Simulation summary

Formula	Space group	Case	Theory	Result
Bi1 In1 Te3	#2	neutral Te vacancy defect (next to 1 In), 30-atom cell	r2SCAN+D3(BJ)	mean outward shift of the defect site's first shell of neighbours -0.648 Å; largest shift of a host atom 0.742 Å
Cu2 Ga1 Mn1 Se4	#121	-	PBEsol	density of states within about 0.4 eV of the Fermi level 0.338 states/eV per atom; spin polarisation near the Fermi level 69.73 %; largest spin moment on one atom 3.834 μB
Pb4 S4 Sn1 Te1	#107	-	PET-MAD-S 1.6 (machine-learned potential)	volume 28.9 Å³/atom
Nb1 O4 V1	#187	-	LDA	density of states within about 0.4 eV of the Fermi level 0.588 states/eV per atom; spin polarisation near the Fermi level -6.35 %; largest spin moment on one atom 0.433 μB
Cd3 Te5 Zn2 (100)	#119	8.9 Å film	HISS	electron affinity 3.39 eV
Ag6 Ga1 Pt1	#123	-	r2SCAN	density of states within about 0.4 eV of the Fermi level 0.285 states/eV per atom; energy of mixing from PtAg3 and GaAg3 in the Pm-3m structure -14.52 meV/atom
Ga5 Mn1	#140	Ge incorporated on the Ga sublattice (9-fold site), 1 in 20	r2SCAN+rVV10	density of states within about 0.4 eV of the Fermi level 0.426 states/eV per atom; spin polarisation near the Fermi level -48.12 %; largest spin moment on one atom 2.801 μB
MgAcReO6	P312	(11-20) surface, 10.5 Å film	HSEsol	computed smallest direct gap 2.036 eV
Al3 As2 P1 (10-10)	#186	10.3 Å film	vdW-DF-cx	ionization potential 5.46 eV
Al1 Cu1 Hf1 Ir1	#216	Zr incorporated on the Hf sublattice, 1 in 8	PBEsol	density of states within about 0.4 eV of the Fermi level 0.560 states/eV per atom
Au2 Mg1 Sc1	#225	-	r2SCAN	volume 18.4 Å³/atom
Ca1 Cu1 Ir1 La1 (110)	#38	8.6 Å film	HSE06	density of states within about 0.2 eV of the Fermi level 0.442 states/eV per atom
zinc silicate (Zn2SiO4)	#122	Cd incorporated on the Si sublattice, 1 in 4	PBEsol	substitution energy 9.84 eV
Bi1 Ca1 Pd1	-	thin (100)-oriented layer, about 11 Å thick (on the ordered crystal's own axes), with Sb for the outermost Bi	HSE06	density of states within about 0.2 eV of the Fermi level 0.270 states/eV per atom
Ga4 N1 P3	#8	-	HSE06	computed widest gap near the Fermi level 1.392 eV; computed gap between filled and empty levels 1.392 eV
Fe1 Ir2 Mg1 (110)	#225	6.4 Å film	MVS	magnetic moment 1.05 μB/atom